HSE06 run on SrCu(SeO3)2 (C2/c) finished: ion-clamped dielectric constant = 3.20, index of refraction (n) = 1.79, refractive index anisotropy (Δn) = 0.216, reflectivity below the band gap = 0.080, electronic polarizability = 15.5 Å³ per formula unit
HSE06 run on BaTbAgS3 (C2/m) finished: ion-clamped dielectric constant = 5.76, index of refraction (n) = 2.40, refractive index anisotropy (Δn) = 0.028, reflectivity below the band gap = 0.169, electronic polarizability = 21.5 Å³ per formula unit
PBEsol+U run on Yb2Ru2O7 pyrochlore finished: ion-clamped dielectric constant = 7.45, lattice contribution to the static dielectric constant = 11.7, index of refraction (n) = 2.73, refractive index anisotropy (Δn) = 0.000, reflectivity below the band gap = 0.215, electronic polarizability = 20.6 Å³ per formula unit
HSE06 run on CuMnVO4 (Cmcm) finished: ion-clamped dielectric constant = 5.20, index of refraction (n) = 2.28, refractive index anisotropy (Δn) = 0.287, reflectivity below the band gap = 0.152, electronic polarizability = 11.3 Å³ per formula unit
HSE06 run on BaZnCl4 (Pnna) finished: ion-clamped dielectric constant = 2.83, index of refraction (n) = 1.68, refractive index anisotropy (Δn) = 0.042, reflectivity below the band gap = 0.065, electronic polarizability = 15.2 Å³ per formula unit
HSE06 run on Ca6NiN5 (P63/mcm) finished: ion-clamped dielectric constant = 5.45, index of refraction (n) = 2.34, refractive index anisotropy (Δn) = 0.221, reflectivity below the band gap = 0.160, electronic polarizability = 28.7 Å³ per formula unit
r2SCAN+U and HSE06 run on KLiMn2Si4O12 (C2/m) finished: ion-clamped dielectric constant = 2.83, lattice contribution to the static dielectric constant = 4.60, index of refraction (n) = 1.68, refractive index anisotropy (Δn) = 0.151, reflectivity below the band gap = 0.065, electronic polarizability = 21.4 Å³ per formula unit; vs experimental value: refractive index 1.687 (norrishite 1M, single crystal, at 589 nm, middle principal value)
PBEsol+U run on Ba2SrIrO6 (Fm-3m) finished: ion-clamped dielectric constant = 6.74, lattice contribution to the static dielectric constant = 15.0, index of refraction (n) = 2.60, refractive index anisotropy (Δn) = 0.168, reflectivity below the band gap = 0.197, electronic polarizability = 24.1 Å³ per formula unit
r2SCAN run on Na6WP4 (P63mc) finished: ion-clamped dielectric constant = 5.68, lattice contribution to the static dielectric constant = 3.82, index of refraction (n) = 2.38, refractive index anisotropy (Δn) = 0.127, reflectivity below the band gap = 0.167, electronic polarizability = 37.4 Å³ per formula unit
HSE06 run on BaMnV2O8 (C2/m) finished: ion-clamped dielectric constant = 4.23, index of refraction (n) = 2.06, refractive index anisotropy (Δn) = 0.191, reflectivity below the band gap = 0.119, electronic polarizability = 21.6 Å³ per formula unit
r2SCAN run on NaYP2S6 (P-1) finished: ion-clamped dielectric constant = 4.89, lattice contribution to the static dielectric constant = 4.69, index of refraction (n) = 2.21, refractive index anisotropy (Δn) = 0.210, reflectivity below the band gap = 0.142, electronic polarizability = 30.6 Å³ per formula unit
HSE06 run on Ba2GaAsO (P21/m) finished: ion-clamped dielectric constant = 9.53, index of refraction (n) = 3.09, refractive index anisotropy (Δn) = 0.612, reflectivity below the band gap = 0.261, electronic polarizability = 23.7 Å³ per formula unit